Computed values

Q: What does LDA+U give for a nanosheet of monoclinic CoITe [C2/m] (1 layer)?
A: The cleavage energy E$_{cl}$ is 0.15 J/m².

Q: What does DFT-HSE06 give for Bi substituting for Sb in PtSbSe [P213] (1 in 16)?
A: The ΔE$_{sub}$ is 0.23 eV.

Task: estimate the DFT-HSE06 result for the (11-20) surface of BeZn2Se2Te [P3m1] (6.0 Å film).
Answer: ionisation energy 6.19 eV

Task: estimate the DFT-HSE06 result for Re substituting for Sn in L12 Ni3Sn [Pm-3m] (1 in 8).
Answer: DOS near E$_{F}$ (about ±0.4 eV) 0.365 states/eV per atom

Task: estimate the OFR2 result for the (100) surface of Pd5Se [C2/m] (15.4 Å film) (remark: doubtful: it includes the strain energy of another functional's geometry).
Answer: surface formation energy 1.41 J/m²

Task: estimate the r²SCAN+SOC result for IrPd3As8 [R-3] (remark: doubtful: it includes the strain energy of another functional's geometry).
Answer: formation energy from the elements -0.39 eV per atom

Q: What does DFT (LDA) give for D022 TiAl3 [I4/mmm]?
A: The DOS near E$_{F}$ (about ±0.4 eV) is 0.460 states/eV per atom.

Q: What does PBEsol+DMFT give for monoclinic Se$_{2}$SnTe$_{2}$Ti [P2/m]?
A: The largest lasting magnetic moment of any d shell in the paramagnetic regime is 0.081 μ_B and the instantaneous d-shell moment (maximum over sites) is 1.476 μ_B.